DFT results

crystal & space group & theory & mixing enthalpy with respect to P63mc CsGeSb and P63mc CsPbSb [meV atom⁻¹] & direction-averaged hole mass m$_h$ (harmonic mean) [m₀] \\
\hline
Cs2PbGeSb2 & Cm & DFT-PBEsol & 13.59 & 0.213 \\